Calculated properties

r²SCAN predicts that tetragonal CaSr₂GeO in P4/mmm, no. 123 has a spectral reflectance R(λ) at 450 nm of 36 %, a spectral reflectance R(λ) at 550 nm of 35 %, a spectral reflectance R(λ) at 633 nm of 35 % and a spectral reflectance R(λ) at 650 nm of 35 %. r²SCAN gives tetragonal Ga₄CuPt₃Y₂ in P4̄m2, no. 115 a PDOS(E_F) of yttrium 4d orbitals per eV per atom of Y of 0.82, a PDOS(E_F) of platinum 5d orbitals per eV per atom of Pt of 0.30, a PDOS(E_F) of copper 3d orbitals per eV per atom of Cu of 0.15, a PDOS(E_F) of gallium 4s orbitals per eV per atom of Ga of 0.037 and a PDOS(E_F) of gallium 4p orbitals per eV per atom of Ga of 0.50. r²SCAN predicts that tetragonal AlRh₄Mg₂Ge in P4/mmm, no. 123 has a 11 component of the elastic stiffness tensor in Voigt notation of 310 GPa, a 12 component of the elastic stiffness tensor in Voigt notation of 114 GPa, a 13 component of the elastic stiffness tensor in Voigt notation of 113 GPa, a 33 component of the elastic stiffness tensor in Voigt notation of 311 GPa, a 44 component of the elastic stiffness tensor in Voigt notation of 96.2 GPa and a 66 component of the elastic stiffness tensor in Voigt notation of 99.9 GPa. r2SCAN+U gives monoclinic MoAc₂LiO₆ in P2₁/c, no. 14 an average volume per atom of 13 Å³ per atom. r²SCAN predicts that orthorhombic SnNi₂Ca₆ in Immm, no. 71 has a width of the hyperbolic region of 0.00 eV and an absorptive part ε_2 of the interband dielectric function averaged from 800 to 2500 nm of 27. r2SCAN shifted to the HSE06 gap with spin–orbit coupling gives trigonal Pa₂BiRb₃O₉ in P3̄m1, no. 164 a lowest photon energy with direct absorption coefficient α_dir ≥ 1 μm⁻¹ of 3.13 eV, a calculated energy difference ΔE (absorption onset minus band gap) of 0.35 eV, a lowest photon energy with direct absorption coefficient α_dir ≥ 10 μm⁻¹ of 3.20 eV, a direct-transition absorption coefficient α(589 nm) of 0.00 per μm and a photovoltaic efficiency limit of a 0.5 μm film from direct optical transitions of 2.8 %. r²SCAN predicts that Cu6Al5 in Cmmm has a minimum copper–aluminum bond distance d_min of 2.46 angstrom. r2SCAN+rVV10 gives monoclinic SnCsAs in C2/m, no. 12 an effective electron mass at 4° to the a direction of 0.023 m₀, a m_e*[010] of 0.76 m₀ and an electron mass 4° off the ab-plane normal of 1.4 m₀. r²SCAN predicts that monoclinic Zn₇Au₄Sr₃ in C2/m, no. 12 has a heat of formation of -0.5 eV atom⁻¹. r²SCAN predicts that tetragonal InSc₄ in I4/mmm, no. 139 has an imaginary part of the interband dielectric function at 3 eV of 9.9 and an imaginary part of the interband dielectric function at 5 eV of 5.1. r2SCAN+rVV10 predicts that C18H24N4O8S2 in P-1 has an average volume per atom of 9 Å³ per atom. HSE06 predicts that triclinic C₃H₁₁MnNO₈P₂ in P1̄, no. 2 has a largest magnitude of the magnetisation integrated over one Mn-centred atomic sphere of 4.23 μB.